Calculated properties

We ran HISS on monoclinic Sr2CaIn2As4(010) (space group C2/m, No. 12) (thickness t = 8.5 Å) and found that its electron affinity χ is 3.55 eV.
When monoclinic Al5As2Sb3(010) (space group Cm, No. 8) (thickness t = 8.4 Å) is calculated with r2SCAN, the electron affinity χ is 4.10 eV.
When tetragonal KLiCrO4(100) (space group I-4, No. 82) (thickness t = 13.8 Å) is calculated with PBEsol+U, the electron affinity χ is 3.24 eV.
We ran HSE06+D3(BJ) on an ultrathin sheet of monoclinic WSSe (space group Pm, No. 6) (2-layer) (remark: doubtful) and found that its electron affinity χ is 3.70 eV.